Calculated properties

Calculations on mobile holes (h⁺) in magnesium hexafluoroantimonate in P1̄, #2 with r2SCAN + spin-orbit coupling (remark: The holes are so heavy that they may hop rather than move in bands, which the calculation assumes) yield a 900 K Seebeck coefficient when doped to 1e+18 carriers per cubic centimeter of 924 μV/K, a 900 K Seebeck coefficient when doped to 1e+19 carriers per cubic centimeter of 725 μV/K, a 900 K Seebeck coefficient when doped to 1e+20 carriers per cubic centimeter of 527 μV/K and a 900 K Seebeck coefficient when doped to 1e+21 carriers per cubic centimeter of 329 μV/K.